DFT results

Compound & Space group & System & Functional & Computed band-gap energy [eV] \\
\hline
Sn4S2TeSe & Pm & -2.4% biaxial strain in the (001) plane & mBJ & 0.45 \\